formula  space group  system  theory  result
RuAsP  Pmn2_1  free carriers (electrons)  HSE06+SOC  highest power factor over relaxation time (300 K) 7.6 ×10¹⁰ W/(m K² s); highest power factor over relaxation time (600 K) 21 ×10¹⁰ W/(m K² s); highest power factor over relaxation time (900 K) 44 ×10¹⁰ W/(m K² s)
calcium aluminum pentahydride (CaAlH5)  P2_1/c  hole carriers  HSE06+SOC  highest power factor over relaxation time (with a coefficient of at least 100 microvolt per K, 300 K) 4.0 ×10¹⁰ W/(m K² s)